DFT results

[DFT (LDA)] WMoO6 (space group P4212): formation energy from the elements = -2.34 eV/atom
[WC] tetragonal Fe2PtPd (space group P4/mmm): near-Fermi-level density of states (DOS, window half-width ≈ 0.4 eV) = 0.775 states/eV per atom, spin polarization near the Fermi level = -49.65 %, largest atomic spin magnetic moment = 2.994 Bohr magnetons